Computed values

MACE-MPA-0 (machine-learned potential) gives Ag1 Au1 Pd2 Sn4 in #164 (same cell size and shape as Pd₂AuCuSn₄) a c44 of 33.84 GPa and a VRH Poisson's ratio of 0.408. PBEsol gives Ag1 Co4 in #87 (ε_biax = +3% in the (001) plane, all other strains zero) a strain energy of 24.49 meV/atom and an average in-plane normal stress (+ tensile, − compressive) of 10.48 GPa. r2SCAN+D3(BJ) predicts that W3VS7Te in P3m1 (no spin) (remark: doubtful: it includes the strain energy of another functional's geometry) has a ΔE with respect to the FM-initialized state of 125.7 meV per V atom. MACE-MPA-0 (machine-learned potential) predicts that Y2Co3RhB4C2 in C222 has an enthalpy of formation of -0.5 eV per atom. GW (G0W0 from r2SCAN) predicts that C₅H₆N₂O₅ in #2 (P = 4 GPa) has a calculated band-gap energy of 4.7 eV. r²SCAN gives Ba2 Ir1 N6 in #225 an enthalpy of formation of 1.2 eV per atom. LDA predicts that triclinic tetrathiafulvalene (C₆H₄S₄) (P = 1.5 GPa) has a calculated band-gap energy of 1.5 eV. PBEsol+DMFT gives Au1 Ba2 Co1 N1 in #123 (+1% (001) biaxial strain) a largest lasting magnetic moment of any d shell in the paramagnetic regime of 1.244 μB, a maximum short-time (τ = 0) d-shell moment of 1.872 μB and a QP mass enhancement of 3.363. r²SCAN gives F6 K2 La1 Na1 in #87 (+1.5% (001) biaxial strain) a strain energy of 0.976 meV/atom and an average in-plane normal stress (+ tensile, − compressive) of 0.922 GPa. r²SCAN gives Ag1 Au1 Cd1 O2 in #15 a CBM effective mass of 1.07 m0. PBE+U gives GdPd2Sn3 in Pbcm an enthalpy of formation of -0.6 eV per atom. optB88-vdW gives Ba1 Bi1 F6 in #166 (P = 2 GPa) an electronic DOS in a window of about ±0.2 eV centered on the Fermi energy of 0.400 states/eV per atom. HSE06 predicts that Mo4 Pt4 Ru4 Ta1 W3 in #71 (-1.5% (001) biaxial strain) has an average volume per atom of 15 Å³/atom. LDA gives C₁₆H₂₄Cl₄CuN₂ in #5 (remark: doubtful: it includes the strain energy of another functional's geometry) an enthalpy of formation of -0.3 eV per atom. rev-vdW-DF2 predicts that Pd3 S1 Se4 Te1 in #156 (ε_biax = +1.5% in the (0001) plane, all other strains zero) has a calculated band-gap energy of 0.0 eV. r²SCAN predicts that Ba1 Fe1 P2 Pd1 in #22 (same cell size and shape as BaFeNiP₂) has an electronic DOS in a window of about ±0.4 eV centered on the Fermi energy of 0.790 states/eV per atom, a VRH Poisson's ratio of 0.279, an aggregate compressional wave velocity V_P of 5.006 km s⁻¹, an aggregate shear-wave velocity V_S of 2.770 km s⁻¹ and a Debye temperature from elastic constants of 346.6 K.